First-principles data

GGA-PBEsol predicts that TlGaAlP3 (Imm2) has a volumetric mass density of 4.888 g/cm^3, a mean nearest-neighbour distance of 2.406 Å, a unit-cell parameter a of 3.966 Å, a b-axis lattice constant of 3.977 Å, a unit cell dimension c of 16.98 Å and a ⟨d⟩ from the Tl site to its 4 NNs of 2.562 Å.

GGA-PBEsol predicts that IrCo3 (Pm-3m) has a volumetric mass density of 13.55 g/cm^3, a unit-cell parameter a of 3.563 Å and a ⟨d⟩ from the Ir site to its 12 NNs of 2.519 Å.

In the lab, Ti (Im-3m) shows a density of 4.35 g/cm³ (β, high-temperature phase, first solid formed on freezing) and a = 3.33 Å (β (bcc)). DFT-LDA predicts that β-Ti has a volumetric mass density of 5.010 g/cm^3 and a unit-cell parameter a of 3.166 Å.

PBE+D3(BJ) gives Nb3WS8 (Imm2) a volumetric mass density of 5.405 g/cm^3, a mean nearest-neighbour distance of 2.440 Å, a unit-cell parameter a of 3.265 Å, a b-axis lattice constant of 23.91 Å, a unit cell dimension c of 5.659 Å and a ⟨d⟩ from the Nb site to its 6 NNs of 2.458 Å.

Experimentally, AlN (F-43m) has a = 4.36 Å (zincblende). Experimentally, AlN (point group 6mm, P63mc) has a density of 3.26 g/cm³. GGA-PBEsol predicts that AlN (F-43m) has a volumetric mass density of 3.248 g/cm^3, a mean nearest-neighbour distance of 1.895 Å, a unit-cell parameter a of 4.376 Å and a shortest interatomic distance involving Al of 1.895 Å.

PBE+D3(BJ) predicts that YAl2BN4 (Amm2) has a volumetric mass density of 3.191 g/cm^3, a mean nearest-neighbour distance of 1.752 Å, a unit-cell parameter a of 3.058 Å, a b-axis lattice constant of 12.23 Å, a unit cell dimension c of 11.68 Å and a ⟨d⟩ from the Y site to its 3 NNs of 2.026 Å.

GGA-PBEsol gives HfTaSi2 (Pmmm) a volumetric mass density of 10.68 g/cm^3, a mean nearest-neighbour distance of 2.641 Å, a unit-cell parameter a of 3.689 Å, a b-axis lattice constant of 3.779 Å, a unit cell dimension c of 4.634 Å and a ⟨d⟩ from the Hf site to its 12 NNs of 2.864 Å.

GGA-PBE gives TaWRh3Co3 (P-4m2) a volumetric mass density of 13.31 g/cm^3, a mean nearest-neighbour distance of 2.607 Å, a unit-cell parameter a of 3.749 Å, a unit cell dimension c of 7.549 Å and a ⟨d⟩ from the Ta site to its 12 NNs of 2.701 Å.

GGA-PBEsol gives ReMoO6 (P6/mmm) a volumetric mass density of 5.311 g/cm^3, a mean nearest-neighbour distance of 1.883 Å, a unit-cell parameter a of 7.357 Å, a unit cell dimension c of 7.566 Å and a ⟨d⟩ from the Re site to its 6 NNs of 1.884 Å.

r²SCAN predicts that Ge2ZrHfO6 (P4/mmm) has a volumetric mass density of 6.214 g/cm^3, a mean nearest-neighbour distance of 2.204 Å, a unit-cell parameter a of 4.087 Å, a unit cell dimension c of 8.176 Å and a ⟨d⟩ from the Hf site to its 6 NNs of 2.038 Å.

PBE+D3(BJ) gives Ga2NP (P-6m2) a volumetric mass density of 4.599 g/cm^3, a mean nearest-neighbour distance of 2.123 Å, a unit-cell parameter a of 3.677 Å and a ⟨d⟩ from the Ga site to its 3 NNs of 2.123 Å.

When InN (F-43m) is measured, the density is 6.97 g/cm³ (cubic, X-ray) and a = 4.98 Å (3C, 298 K). GGA-PBE predicts that InN (F-43m) has a volumetric mass density of 6.681 g/cm^3, a mean nearest-neighbour distance of 2.183 Å, a unit-cell parameter a of 5.041 Å and a ⟨d⟩ from the In site to its 4 NNs of 2.183 Å.

Experimentally, RbO4Cl (F-43m) has a = 7.7 Å (cubic, high-temperature phase, above 279 C). Experimentally, RbO4Cl (Pnma) has a density of 3.04 g/cm³ (298 K). GGA-PBE predicts that RbO4Cl (F-43m) has a volumetric mass density of 2.585 g/cm^3, a mean nearest-neighbour distance of 1.769 Å, a unit-cell parameter a of 7.803 Å and a ⟨d⟩ from the Rb site to its 12 NNs of 3.281 Å.

DFT-LDA predicts that ZrSnO4 (Cmmm) has a volumetric mass density of 6.181 g/cm^3, a mean nearest-neighbour distance of 2.064 Å, a unit-cell parameter a of 6.752 Å, a b-axis lattice constant of 6.817 Å, a unit cell dimension c of 3.198 Å and a ⟨d⟩ from the Zr site to its 6 NNs of 2.080 Å.

GGA-PBEsol predicts that In3GaAsP3 (Pmm2) has a volumetric mass density of 4.895 g/cm^3, a mean nearest-neighbour distance of 2.498 Å, a unit-cell parameter a of 4.107 Å, a b-axis lattice constant of 4.120 Å, a unit cell dimension c of 11.67 Å and a ⟨d⟩ from the P site to its 4 NNs of 2.518 Å.

Experimentally, unstrained SrTiO3 (perovskite, Pm-3m) has a density of 5.12 g/cm³ (from unit-cell volume). GGA-PBE predicts that tausonite (SrTiO3) (+1% uniaxial strain along [001]) has a volumetric mass density of 4.951 g/cm^3, a mean nearest-neighbour distance of 2.134 Å, a distance from strontium to the closest atom in its first coordination shell of 2.780 Å, a d_max from Sr to its first coordination shell of 2.798 Å and an average transverse strain of -0.234 %.